crystal  space group  theory  remark  formation energy [eV/atom]
Hg$_4$MgSe$_4$Te  No. 44  mBEEF  -  -0.4
BaCu$_2$GaS$_4$  No. 121  optB88-vdW  doubtful: it includes the strain energy of another functional's geometry  -1.0
CrPt$_4$  No. 87  AM05  not the ground state; doubtful: it includes the strain energy of another functional's geometry  -0.1
Ba$_2$CrNbSO$_5$  No. 107  DFT-PBEsol  not the ground state  -2.4
Sc$_4$Ir$_3$  No. 166  BEEF-vdW  doubtful: it includes the strain energy of another functional's geometry  -0.9
Li$_2$InAlTe$_4$  No. 82  DFT-HSE06  -  -0.8
Ag$_5$Mg  No. 155  DFT-PBEsol  -  -0.1
Mo$_2$Si$_3$C$_5$  No. 160  DFT-PBEsol  -  0.1